{"compound": "Cs2Li2ZrSe4", "space_group": "C222", "system": "As substituting for Se, 1 in 16", "method": "vdW-DF2", "total spin moment per cell [μB]": 1.002, "maximum site-projected spin moment [μB]": 0.289}
{"compound": "monoclinic FeNb2S6", "space_group": "#8", "method": "rVV10", "volume per atom [Å^3/atom]": 18.8}
{"compound": "La2Rh4AlGe3", "space_group": "P-4m2", "system": "neutral Al-on-La antisite, 40-atom cell, from the pure elements", "method": "HSE06", "remark": "doubtful: it includes the strain energy of another functional's geometry", "defect formation enthalpy ΔHf [eV]": 2.95}
{"compound": "monoclinic Nb2V2W3", "space_group": "#8", "method": "PBEsol", "volume per atom [Å^3/atom]": 15.4}
{"compound": "rhombohedral Mn3N2", "space_group": "#167", "method": "LDA", "computed band gap Eg [eV]": 0.00}
{"compound": "trigonal Pu2O2S(11-20)", "space_group": "#164", "system": "7.6 Å film", "method": "PBEsol", "average nearest-neighbour interatomic distance [Å]": 2.312, "slab thickness between the outermost nuclei [Å]": 5.785, "separation of the closest pair of atoms [Å]": 2.176}
{"compound": "Rh3Pt7", "space_group": "C2/m", "method": "SOGGA", "remark": "doubtful: it includes the strain energy of another functional's geometry", "formation energy from the elements [eV atom⁻¹]": 0.00}
{"compound": "trigonal Ba6Pt2Au", "space_group": "#162", "method": "PET-MAD-S 1.6 (machine-learned potential)", "remark": "without LO-TO splitting", "highest-frequency Γ mode without LO–TO splitting [1/cm]": 106}
{"compound": "cubic SrCu7O12", "space_group": "#204", "system": "N substituting for O, 1 in 24", "method": "HSE06", "remark": "doubtful: the cells may differ in a second way, such as a distortion that only some of them made, so their differences needn't come from the stated change", "DOS within ~0.4 eV of EF [states/eV per atom]": 0.133}
{"compound": "hexagonal Ca3IrAl3Si2(10-10)", "space_group": "#189", "system": "5.9 Å film", "method": "HSE06", "computed band gap Eg [eV]": 0.00}
{"compound": "tetragonal LaCoNiAs2(100)", "space_group": "#119", "system": "8.1 Å film", "method": "PBEsol", "work function Φ [eV]": 3.98}
{"compound": "hexagonal Li3As(0001)", "space_group": "#194", "system": "3.9 Å film", "method": "rev-vdW-DF2", "remark": "doubtful: it includes the strain energy of another functional's geometry", "specific surface energy [J/m^2]": 0.56}